First-principles data

[r2SCAN+rVV10//rev-vdW-DF2] SiHCl2 adsorbed on Si-terminated CoSi2(111) (remark: the same calculation in rev-vdW-DF2 missed its lab check): formation energy (against HCl(g), SiH4(g) and H2(g)) = -2.80 eV
[r2SCAN + T-matrix and Boltzmann transport] zinc-blende GaP (space group F-43m), In on Ga's site, neutral, 1e20 defects/cm³ (remark: this method missed its lab check): lattice thermal conductivity at 200 K = 76.1 W/(m K), lattice thermal conductivity at 400 K = 39.4 W/(m K), lattice thermal conductivity at 600 K = 27.1 W/(m K)
[PBEsol on HSE06 geometries] tetragonal ZrSiO4 (space group I41/amd), V_Zr, charge +1, spin 1/2, about C1 symmetry, nucleus: Si with 4 O at 1.62 to 1.63 Å, 3.47 Å from the atom with the most spin (remark: the state is in doubt; the isotropic part lacks core polarization): isotropic ²⁹Si hyperfine coupling a = 1.19 MHz, axial ²⁹Si hyperfine coupling b (A∥ = a + 2b) = -0.26 MHz
[scalar-relativistic LDA] an isolated pair of neutral Mg and Ba atoms, lowest electronic state found, relative to the separate atoms (remark: not checked against measurements): interaction energy (1.8 Å apart) = 9.478 eV, interaction energy (2 Å apart) = 5.350 eV, interaction energy (2.2 Å apart) = 3.146 eV, interaction energy (2.4 Å apart) = 1.914 eV, interaction energy (2.6 Å apart) = 1.242 eV, interaction energy (2.8 Å apart) = 0.693 eV
[r2SCAN + T-matrix and Boltzmann transport] rhombohedral ZnInGaO4 (space group R3m), Be_Ga, ordered approximant, 1e20 defects/cc, each with charge -1, excl. free-carrier scattering, directional avg. (remark: this method missed its lab check on dopants that give free carriers; the real, disordered material conducts heat much less well): lattice thermal conductivity at 300 K (with only the defect's mass change) = 23.9 W/(m K)
[optB88-vdW//rev-vdW-DF2] MoOBr adsorbed on Si-terminated hexagonal MoSi2(10-11) (remark: the same calculation in rev-vdW-DF2 missed its lab check): adsorption energy (negative if bound) = -5.51 eV, formation energy (against Mo(s), HBr(g), H2O(g) and H2(g)) = -2.41 eV
[optB88-vdW//r2SCAN+rVV10] amorphous TiO2 surface with an OH density of 4.1 nm⁻², reaction O-[C5H13O2Si]* + Hf(NMe2)4 → O-Hf(NMe2)3* + [C5H13O2Si]NMe2* (Hf(NMe2)4 = tetrakis(dimethylamido)hafnium) at a full inhibitor layer of trimethoxy(propyl)silane (bound by Si(nPr)(OMe)3 + H* → SiC5H13O2* + CH4O; 2.0 per nm²), less one molecule per cell,, A = 1.46 nm² per cell (remark: not checked against measurements; an unconfirmed saddle; one patch of a glass that a learned potential made): transition-state energy (relative to the separated reactants) = 0.18 eV, activation barrier (from the adsorbed state) = 1.45 eV
[binary-encounter-Bethe (BEB) theory on Hartree-Fock orbitals with an ωB97M-V threshold] gaseous GaCl2(NEtMe), name: dichloro(ethylmethylamido)gallium (remark: not checked against measurements): electron-impact ionization rate coefficient (Maxwellian electrons, kT = 2 eV) = 3.8e-16 m³/s, electron-impact ionization rate coefficient (Maxwellian electrons, kT = 3 eV) = 3.1e-15 m³/s, electron-impact ionization rate coefficient (Maxwellian electrons, kT = 5 eV) = 2.2e-14 m³/s, electron-impact ionization rate coefficient (Maxwellian electrons, kT = 10 eV) = 1.2e-13 m³/s
[ωB97M-V/SMD//B3LYP-D4] reaction of Zr(OH)3–OZr(OH)3 (model compound for ZrO2) with HF and the H3O⁺ ion that cleaves the Zr–O linkage in water, microsolvated by 3 additional H2O, c(preassociated etchant) = 1 mol/L, entering ligand first adds to the metal center (remark: this method missed its lab check; includes the metal's uptake of water; the metal may hold too few waters; forms with a further bridge, which can be much lower, were left out): electronic energy of the reactant complex relative to the separated reactants = -219.9 kJ/mol, electronic energy of the first transition state relative to the separated reactants (Zr-F forms) = -186.2 kJ/mol, electronic energy of the intermediate relative to the separated reactants (with the bond whole and a new group other than water on the metal) = -264.2 kJ/mol, electronic energy of the second transition state relative to the separated reactants (Zr-O breaks) = -205.3 kJ/mol, electronic energy of the product complex relative to the separated reactants = -216.6 kJ/mol
[HISS] zinc-blende Si0.5Ge0.5, Re_Si, ordered compound, not a random alloy, M_tot(q = +1) = 2 μB, M_tot(q = 0) = 1 μB (remark: such values missed their lab check): vertical emission energy if radiative (electron capture at charge +1) = 1.07 eV, vertical photoionization energy (electron release from charge 0) = 1.19 eV, vertical emission energy if radiative (hole capture at charge 0) = 0.16 eV, vertical photoionization energy (hole release from charge +1) = 0.28 eV
[ωB97X-D3(BJ)] gaseous Pd(OH)2⁻, doublet, anion of: dihydroxopalladium: zero-point energy = 0.673 eV, lowest harmonic wavenumber = 101 cm-1, highest harmonic wavenumber = 3855 cm-1
[ωB97M-V//ωB97X-D3(BJ)] the gas-phase dissociation VI3⁺ → VI2⁺ + I (remark: not checked against measurements; includes a large, rough spin-orbit shift; unsure, as CCSD(T) disagrees): dissociation energy at 0 K = 1.79 eV
[transition-state theory on optB88-vdW//r2SCAN+rVV10] amorphous Al2O3 with 7.2 OH per nm², dichlorodimethylsilane adsorbed, 1.11 nm² cell (remark: not checked against measurements; one patch of a glass that a learned potential made; the slab has a lower form): Arrhenius activation energy of molecular desorption (250 °C) = 0.89 eV, log10 of the rate constant of molecular desorption in s⁻¹ (150 °C) = 7.2, log10 of the rate constant of molecular desorption in s⁻¹ (250 °C) = 9.3, log10 of the rate constant of molecular desorption in s⁻¹ (350 °C) = 10.6, log10 of the rate constant of molecular desorption in s⁻¹ (450 °C) = 11.6
[rev-vdW-DF2//r2SCAN+rVV10] otherwise hydrogen-terminated Si(001) 2x1 surface with rebonded SB-type steps, reaction SiH2Cl2(g) → SiHCl2* + H* (dissociative adsorption) at the two atoms of the upper terrace's last dimer (bare Si and bare Si), A = 4.73 nm² per surface cell (remark: not checked against measurements): adsorption energy before reaction (negative if bound) = -0.32 eV, reaction energy (from the separated reactants to the product) = -2.21 eV
[HSE06] cubic Sc3TlB (space group Pm-3m), after r2SCAN structural relaxation: mean Fermi velocity = 3.99 ×10⁵ m/s
[ωB97M-V//ωB97X-D3(BJ)] gas-phase ion-pair formation e⁻ + SiCl(OMe)3 → Si(OMe)3⁺ + Cl⁻ + e⁻ (remark: not checked against measurements): thermochemical threshold energy at 0 K = 7.63 eV